Calculated properties

compound, symmetry, system, method, θ_D^el [K]
La₂OSeF₂, R-3m, -, PBEsol, 347.1
NaLi2BiCl6, R3, -, PBEsol, 205.9
LaPdTe, P-6m2, -, HSE12, 252.8
MgZnInSn, P3m1, -, PBEsol, 181.7
CdHgZnTe₃, Imm2, -, PBEsol, 166.8
LuPd₂Ag, P4/mmm, -, HSE06, 260.6
NbW₂B₆, R-3m, -, PET-MAD-S 1.6 (machine-learned potential), 565.2
RbNaMgO₂, C2/c, -, PBEsol, 282.9
PbGaAlO4, P4/nbm, -, PBEsol, 299.0
HfPd₂O₆, P-31m, -, PBEsol, 507.8
Mg₂InNbO₆, R3, -, r²SCAN, 589.2
Rh4Cu, I4/m, -, HSE06, 456.5
Sr₂SbCl, R-3m, -, PBEsol, 186.2
Li₆NI₃, P-3m1, -, PBEsol, 267.8
ZnZrPbO₅, P-1, -, PBEsol, 377.1
Pd₂AuAl, P4/mmm, -, r²SCAN, 274.1
SrPbCl4, R-3m, 1 + 1 superlattice, PBEsol, 196.6
Pb₆S₅Te, C2/m, -, PBEsol, 214.1
AgSbSn, Pmc2₁, -, PET-OMat-S (machine-learned potential), 114.2
Zr₄Te₄SSe₃, Cm, -, rVV10, 198.3
Li₂CuBi, Cmcm, -, PBEsol, 214.2
Pb₂Cd₂S₃Se, R-3m, -, PBEsol, 231.6
Ta₇Cr, Cmmm, -, PBEsol, 252.3
CaTl₂Br₄, C2/m, -, PBEsol, 121.9
KCaP, P4/nmm, -, PBEsol, 258.3
Sc4In2AsTe, Cmmm, -, r²SCAN, 208.8
Cu₂ZnI₄, P-42m, -, AM05, 159.3
Pb₃CdSe₃Te, R3m, -, PBEsol, 181.0
Pb₅CdS₆, C2/m, -, PBEsol, 221.3
Mg₂HfTiN₄, P2/m, -, PBEsol, 719.1
ScBiO₄, P2/c, -, MACE-MPA-0 (machine-learned potential), 426.4
SnSiO₄, Pnc2, -, PBEsol, 594.5